We ran rev-vdW-DF2 on CH3N* on Co(0001) and found that its net atoms-in-molecules (AIM) charge of the adsorbate is -0.59 e, its Δφ on adsorption at 0.85 nm² per adsorbate is -0.55 eV and its highest harmonic vibrational frequency of the adsorbate is 2991 cm-1.